Simulation summary

C14H16O3 (space group P21/m) was studied in r2SCAN+rVV10, where its m_e* (DOS) equals 7.7 mₑ, its 300 K effective density of conduction-band states N_C equals 5.4e+20 cm^-3, its energy distance from the lowest conduction band to the next equals 0.09 eV, its effective mass of holes equals 9.5 mₑ, its hole density-of-states effective mass equals 7.3 mₑ and its N_v at 300 K equals 5e+20 cm^-3.
Within r²SCAN, YbIrSn (space group P-62m) is found to have a theoretical band-gap energy (incl. SOC) of 0.00 eV.
Within r²SCAN, Ag3SI (space group R3) is found to have an average QTAIM charge of Ag of 0.38 e, an average QTAIM charge of S of -0.75 e and an average QTAIM charge of I of -0.40 e.
Within r2SCAN+rVV10, LaTlCs2O4 (space group I-4) is found to have an effective hole mass parallel to the ab plane of 2.1 mₑ and an effective mass of holes in the c direction of 26 mₑ.
Cs2GeI2Br4 (space group I4/mmm) was studied in r2SCAN+rVV10, where its ΔE_hull equals 19 meV per atom, its cohesion energy equals 2.78 eV/atom, its mass per unit volume equals 4.66 g/cm³ and its ΔH_f (incl. SOC) equals -1.175 eV/atom.
IrRuSrB2 (space group I-4m2) was studied in r²SCAN, where its spectral extent of optical hyperbolicity equals 0.09 eV and its mean imaginary dielectric constant ε₂ due to interband transitions at wavelengths of 800 to 2500 nm equals 3.9.
Within r²SCAN, CuMnYGe2 (space group I-4m2) is found to have a magnetic moment per atom of 0.74 Bohr magnetons per atom.
Ga8PdSc2 (space group P4/mmm) was studied in r²SCAN, where its electric field gradient V_zz at Sc equals -0.44 ×10²¹ V/m², its η of the EFG at Sc equals 0.00, its absolute value of the nuclear quadrupole coupling constant of scandium equals 2.35 MHz and its highest Sc NQR frequency equals 0.504 MHz.
cubic Cu3B7O13Cl boracite was studied in r2SCAN+U, where its theoretical lowest direct bandgap equals 2.02 eV.
Within r²SCAN, Nb3CoTe6 (space group P6322) is found to have a N(E_F) with SOC of 0.45 per eV per atom.
Within HSE06, CuAg2YF8 (space group P-1) is found to have a theoretical energy band gap of 0.00 eV.
Ga2CrV2 (space group C2/m) was studied in r²SCAN, where its n(Ga 4p) per atom summed over filled states equals 2.5 and its gallium 4p band centre (filled states only, Fermi level at zero) equals -3.41 eV.
UCsS3 (space group P63/mmc) was studied in r2SCAN+rVV10, where its formation energy from the elements equals -1.61 eV/atom.
Al3Au4CuSr2 (space group P-4m2) was studied in r²SCAN, where its Sr 4d projected DOS at the Fermi level (states/eV per Sr atom) equals 0.55, its Cu 3d projected DOS at the Fermi level (states/eV per Cu atom) equals 0.10, its Au 5d projected DOS at the Fermi level (states/eV per Au atom) equals 0.096 and its Al 3p projected DOS at the Fermi level (states/eV per Al atom) equals 0.73.
Within r²SCAN, cubic Laves phase Be2Ta is found to have a bulk modulus K of 174 GPa.
Within r²SCAN, GaSc4TeSe2 (space group P2/m) is found to have a density of states at the Fermi level of 0.43 per eV per atom.